DFT results

Task: estimate the r2SCANh result for beta-TaON in P21/c.
Answer: computed electronic band gap 3.07 eV
Experimentally, it has a band gap of 2.5 eV (approximate value).

Q: What does r2SCAN give for Cu2LiSn in No. 194?
A: The formation energy per atom is -0.19 eV/atom.

Q: What does Boltzmann equation in r2SCAN give for CaIn2O4 in No. 227?
A: The wave-like tunneling fraction of the lattice thermal conductivity at 300 K from the Boltzmann transport equation with r2SCAN is 4.00 %, the ratio of κ_L in the most conductive direction to that in the least conductive at 300 K (Boltzmann transport, r²SCAN) is 1.00, the minimum principal component of κ_ph(300 K) from the BTE at the r²SCAN level is 14.69 W/(m·K), the mean fractional phonon linewidth ⟨Γ/ω⟩ at T = 300 K from r²SCAN is 1.6 % and the average κ_L (r2SCAN, 300 K) is 14.69 W/(m·K).

Task: estimate the r2SCAN result for C3Mo2N3Ta2W2 in No. 44.
Answer: theoretical density 13.22 g/cm^3, energy above the lowest-energy combination of other phases 13 meV per atom, cohesive energy E_c 7.32 eV/atom and density of states at the Fermi energy 0.12 per eV per atom

Task: estimate the r2SCAN result for Co3Ge2 in No. 62.
Answer: mean atomic volume 12.6 Å3/atom

Q: What does a calculation of effective masses (r2SCAN on HSE06's structure, without spin-orbit coupling) give for LiGaO2 in I-42d?
A: The abs(E_c↑ − E_c↓) is 0.00 eV, the energy separation to the next conduction band at the CBM is 3.10 eV, the closest approach in energy of the top valence band to the next lower band around the VBM is 0.00 eV, the m_h* along the lightest direction is 2.05 m_0, the hole effective mass in the heaviest direction is 2.47 m_0 and the abs(E_v↑ − E_v↓) is 0.00 eV.

Q: What does Meep, on r2SCAN with the gap of HSE06 give for Cu2Pb4Se5 in No. 12?
A: The extinction ratio of the wire grid at 365 nm is 46.7 dB and the 365 nm transmittance as a wire-grid polarizer is 60 %.

Task: estimate the r2SCAN result for FMg3N3Ta in No. 221.
Answer: ΔR between polarizations at 633 nm 0 points, avg. imaginary dielectric constant from band-to-band transitions (800–2500 nm) 1.2, mean absorption cross section per unit volume of a small sphere in water at wavelengths from 700 to 1350 nm 40.8 μm² per μm³ and mean absorption cross section per unit volume of a small sphere in water at wavelengths from 400 to 700 nm 15.0 μm² per μm³